DFT-LDA predicts that SnSi<sub>4</sub>C (No. 156) has a theoretical band gap of 0.00 eV.